Simulation summary

Task: estimate the AM05 result for a neutral Ti-on-Pd antisite defect in Ti3CoPd2 [P4/mmm] (24-atom cell, from the pure elements) (remark: doubtful: it includes the strain energy of another functional's geometry).
Answer: formation energy 1.38 eV

Q: What does r²SCAN+SOC give for Ba2CaPt7B2 [C2/m]?
A: The density of states within about 0.4 eV of the Fermi level is 0.236 states/eV per atom.